Simulation summary

Calculations on CoNiZnGa5 (Pmn21) with r2SCAN+rVV10 yield a modulus of rigidity (G) of 67 GPa and a Young's modulus (Y) of 167 GPa. With r²SCAN, we obtain for FeRuP (P-62m, no. 189) a modulus of rigidity (G) of 105 GPa and a Young's modulus (Y) of 275 GPa.